Calculated properties

HfO₂ (amorphous, 6.7 surface F per nm²), reaction [C4H9S]* + MoO2Cl2 → Cl* + [C4H9S]MoO2Cl at a full inhibitor layer of butanethiol (bound by BuSH + F* → C4H9S* + HF; 4.2 per nm²), less one molecule per cell,, 1.19 nm² cell
functional: rev-vdW-DF2//r2SCAN+rVV10
remark: not checked against measurements; from a constrained structure, not a true saddle; one patch of a glass that a learned potential made; the slab has a lower form; the true top may be higher
ΔE‡ relative to the separated reactants: -0.22 eV
activation barrier from the adsorbed state: 0.60 eV